Computed values

Calculations on the (0001) face of kotulskite (palladium monotelluride) (space group P6_3/mmc, #194) with RPBE yield an adsorption energy of O by RPBE of 1.92 eV, an adsorption energy of OH by RPBE of 0.92 eV and an adsorption energy of O less that of OH by RPBE of 1.00 eV.

With RPBE, we obtain for the (0001) face of rhombohedral Cu3Ir2 (space group R-3m, #166) (slab: large) an adsorption energy of O by RPBE of 0.76 eV, an adsorption energy of CO by RPBE of -0.77 eV and an adsorption energy of O less that of CO by RPBE of 1.52 eV.

Calculations on the (100) surface of Na2Pd2In (space group Immm) with RPBE (remark: relaxed again to a volume 12% larger than its try's) yield an adsorption energy of O by RPBE of 0.76 eV, an adsorption energy of CO by RPBE of -1.11 eV and an adsorption energy of O less that of CO by RPBE of 1.87 eV.

Calculations on the (211) face of cubic Pd3CeS4 (space group Pm-3n, #223) with RPBE yield an adsorption energy of O by RPBE of 0.78 eV, an adsorption energy of CO by RPBE of -0.94 eV and an adsorption energy of O less that of CO by RPBE of 1.72 eV.